ZrHfO4 (space group Pc), lanthanum-on-zirconium substitution (La_Zr), net spin 3 μB at charge +2 and 2 μB at charge +1 | HISS (remark: the same atoms are lower as another defect; the spin is unsure; such values missed their lab check) | relaxation energy (charge +2, from the geometry of charge +1): 1.34 eV | Huang Rhys factor (charge +2, from the geometry of charge +1): 43 | effective phonon energy (charge +2, along the +2/+1 configuration coordinate): 27 meV | relaxation energy (charge +1, from the geometry of charge +2): 1.50 eV | Huang Rhys factor (charge +1, from the geometry of charge +2): 45 | effective phonon energy (charge +1, along the +2/+1 configuration coordinate): 29 meV
monoclinic ZrO2 (space group P21/c), tungsten-on-zirconium substitution (W_Zr), charge +1, spin 1/2, about C1 symmetry, nucleus: W with 7 O at 1.91 to 2.24 Å, part of the defect and with the most spin | PBEsol on HSE06 geometries (remark: transition-metal guests' couplings missed their lab check; the orbital term is left out, and may be large; the isotropic part lacks core polarization) | axial ¹⁸³W hyperfine coupling b (A∥ = a + 2b): 33.4 MHz